orthorhombic TiHfSi2 (No. 26)
functional: HSE06
DOS near E_F (about ±0.2 eV): 0.192 states/eV per atom

rhombohedral CaFeF6 (No. 148)
functional: PBEsol
remark: doubtful: the average over energy may be far from the value at the Fermi level itself, and can even change the other way
DOS near E_F (about ±0.2 eV): 0.632 states/eV per atom

monoclinic Zr4CO3 (No. 10)
functional: N12
DOS near E_F (about ±0.2 eV): 0.335 states/eV per atom

tetragonal Nb3Ni2 (No. 139), constrained to the Nb3Pd2 lattice
functional: HSE06
DOS near E_F (about ±0.2 eV): 0.769 states/eV per atom